formula & space group & system & functional & remark & result \\
\hline
Co3NiPt & R3m & - & DFT-LDA & doubtful: it includes the strain energy of another functional's geometry & formation enthalpy 0.09 eV/atom \\
As3Co2Fe2PPd4 & Fmm2 & +2.4% shear strain between [010] and [001] & optB88-vdW & - & electronic DOS in a window of about ±0.4 eV centered on the Fermi energy 0.833 states/eV per atom \\